Simulation summary

Formula & Symmetry & System & Functional & Remark & Result \\
\hline
Sn$_3$HgSbAs(010) slab & P2$_1$/m, No. 11 & d$_{slab}$ = 6.1 Å & r²SCAN & - & mean nearest-neighbor separation 2.837 Å; slab thickness d between the centres of the outermost atoms 4.530 Å; minimum interatomic distance 2.715 Å \\
CdZn3S3Te & Cm & (010) surface, 7.9 Å film & HSE & - & mean nearest-neighbor separation 2.362 Å; slab thickness d between the centres of the outermost atoms 7.375 Å; minimum interatomic distance 2.271 Å \\
Fe4Al3 & - & (001) film, about 10 Å thick ({100} on the underlying cubic axes), with Si for the outermost Al & GGA-PBEsol & - & mean nearest-neighbor separation 2.412 Å; vertical distance between the top and bottom atoms 7.731 Å; substituent–host NN distance in the slab 2.368 Å \\
Ni$_6$Ir$_2$Mn(001) slab & P-1, No. 2 & d$_{slab}$ = 16.2 Å & r²SCAN & not the ground state & mean nearest-neighbor separation 2.447 Å; slab thickness d between the centres of the outermost atoms 15.46 Å; minimum interatomic distance 2.373 Å \\